{"compound": "rhombohedral Ti3N2", "space_group": "R-3c, rhombohedral", "system": "interstitial Cu (Cu(i))", "method": "r²SCAN", "volume that one added Cu atom takes up [Å³]": 15.0, "change of the cell's net moment with one Cu atom added [μB]": 0.00}
{"compound": "tetragonal CuBS2(110) surface", "space_group": "I-42d, tetragonal", "method": "r²SCAN+rVV10", "ionization potential [eV]": 5.6}
{"compound": "tetragonal Ag16Mg7HgGe8O32", "space_group": "I-4, tetragonal", "method": "r²SCAN", "volume [Å³/atom]": 14}
{"compound": "monoclinic MgRuO4", "space_group": "P2/c, monoclinic", "method": "r²SCAN", "volume [Å³/atom]": 11}
{"compound": "orthorhombic TaBeZn(110) surface", "space_group": "Imma, orthorhombic", "method": "r²SCAN", "surface energy [J/m2]": 2.6}
{"compound": "trigonal Cu3Mg(OH)6Cl2", "space_group": "P-3m1, trigonal", "method": "r²SCAN+U+rVV10", "remark": "the magnetic order is undecided", "magnetic moment [μB/atom]": 0.2}
{"compound": "fergusonite-type neodymium orthotantalate", "method": "r²SCAN", "bulk modulus [GPa]": 148}
{"compound": "PtSi2", "space_group": "Pnnm", "method": "r²SCAN", "volume [Å³/atom]": 16}
{"compound": "spinel CdRh2O4(100) surface", "method": "r²SCAN", "ionization potential [eV]": 4.2}
{"compound": "Mn2Pd6Cu", "space_group": "Immm", "method": "r²SCAN", "largest atomic moment [μB]": 4.13, "magnetisation [T]": 0.00, "size of the spin polarisation at Fermi level [%]": 0.00, "lead of parallel spins over the best other order [meV per magnetic atom]": -79}
{"compound": "rhombohedral As2Te2S(0001) surface", "space_group": "R-3m, rhombohedral", "system": "against: water", "method": "HSE06, as a correction to r²SCAN", "ionisation energy by HSE06 [eV]": 5.09, "electron affinity by HSE06 [eV]": 4.04}
{"compound": "monoclinic Cu2CdSnSeS3", "space_group": "Cm, monoclinic", "method": "r²SCAN+rVV10", "shear modulus [GPa]": 24, "Young's modulus [GPa]": 64}
{"compound": "Sr3Cu2Fe2O5Se2", "space_group": "I4/mmm", "method": "r²SCAN", "calculated band gap [eV]": 0.6}
{"compound": "triclinic TiGe4O10", "space_group": "P-1, triclinic", "method": "r²SCAN", "density [g/cm³]": 5.79, "energy above competing phases [meV/atom]": 22, "cohesive energy [eV/atom]": 5.34}
{"compound": "cubic Pt6ZnIn(110) surface", "space_group": "Fm-3m, cubic", "method": "r²SCAN", "work function [eV]": 4.8}
{"compound": "triclinic Cs8K8Pb15PdCl48", "space_group": "P1, triclinic", "method": "r²SCAN+rVV10", "shear modulus [GPa]": 8, "Young's modulus [GPa]": 22}